First-principles data

r²SCAN predicts that tetragonal Mn2As (P4/nmm) has a D_calc of 6.52 g/cc, a signed distance to the hull of all other phases (positive above) of -3 meV/atom, an atomization energy per atom of 3.47 eV atom⁻¹ and a DOS at E_F of 0.42 per eV per atom.

r2SCAN+rVV10 predicts that orthorhombic Sm4HgS2 (Cmcm) has a D_calc of 7.82 g/cc, a signed distance to the hull of all other phases (positive above) of 8 meV/atom and a DOS at E_F of 0.59 per eV per atom.